Simulation summary

r2SCAN gives NaAlS2 in I-42d, tetragonal a static relative permittivity of 7.1.
PBEsol predicts that Ti4Fe in I4/m (at 12 GPa) has an atomic volume of 13.8 Å³ per atom.
LDA predicts that BSi2As in I-42d, tetragonal (+0.5% equibiaxial strain in (100)) (remark: without LO-TO splitting) has a highest-frequency Γ mode without LO–TO splitting of 747 cm⁻¹.
r2SCAN predicts that Y2ScNiCu2Al3 in Amm2, orthorhombic has a calculated band-gap energy of 0.00 eV.